Computed values

| compound | symmetry | theory | strain at the best match to GaN(0001) that keeps its symmetry [%] | smallest cell that fits GaN(0001) within 2% [Å²] | strain at the best simple match to GaN(0001) that keeps its symmetry [%] | strain at the best simple match to GaN(0001) [%] |
|---|---|---|---|---|---|---|
| Ba5Nb4O15 | P-3m1 | r²SCAN | 5.1 | 114 | 5.1 | 5.1 |
| AlCOSc | P6_3mc | r²SCAN | 1.9 | 9 | 1.89 | 1.9 |